When Mg1 O5 V2 (Cmcm, orthorhombic) (shear strain of +3.38% between the [001] and [100] directions) is calculated with PBEsol+U, the largest spin moment on one atom is 1.031 μB.
When Co1 Ni3 Pt3 (Imm2, orthorhombic) (same cell size and shape as CoAu3Ni3) is calculated with hybrid DFT (HSE06), the net magnetic moment is 0.9 μB per atom.